When magnesium substituting for tin in rutile tin dioxide (charge 0, spin 1, about C2v symmetry) is calculated with r2SCAN on HSE06 geometries, the sum of Mg atomic spin populations is -0.01 electrons, the sum of O atomic spin populations is 2.05 electrons and the sum of Sn atomic spin populations is -0.04 electrons.